Computed values

CaCu2GeSe4 (#82) by MACE-MPA-0 (machine-learned potential) => c44 11.38 GPa
ordered MgSe0.8Te0.2 (#119) by PET-MAD-S 1.6 (machine-learned potential) => c44 24.95 GPa, VRH Poisson's ratio 0.330, v_L (polycrystal) 4.471 km/s, transverse elastic wave velocity in the polycrystal 2.252 km/s, Debye temperature (elastic) 248.4 K
InScO3 (R3c) by MACE-MPA-0 (machine-learned potential) => c44 70.87 GPa, VRH Poisson's ratio 0.308, v_L (polycrystal) 6.857 km/s, transverse elastic wave velocity in the polycrystal 3.614 km/s, Debye temperature (elastic) 516.6 K
CaZnO2 (#187) by MACE-MPA-0 (machine-learned potential) => c44 55.34 GPa, VRH Poisson's ratio 0.346
Ge5HfN8 (#82) by PET-MAD-S 1.6 (machine-learned potential) (remark: doubtful: the cell is unstable against strain in DFT) => c44 111.8 GPa, VRH Poisson's ratio 0.332
Y2Sc2GaN5 (#160) by MACE-MPA-0 (machine-learned potential) => c44 90.79 GPa
Al2GaNAs2 (#156) by PET-OMat-S (machine-learned potential) => c44 33.48 GPa, VRH Poisson's ratio 0.312, empirically estimated Vickers hardness 4.888 GPa, v_L (polycrystal) 5.366 km/s, transverse elastic wave velocity in the polycrystal 2.804 km/s, Debye temperature (elastic) 348.0 K
InAl2 (#139) by PET-OMAD-S (machine-learned potential) => c44 6.84 GPa, VRH Poisson's ratio 0.410, v_L (polycrystal) 3.846 km/s, transverse elastic wave velocity in the polycrystal 1.501 km/s, Debye temperature (elastic) 188.6 K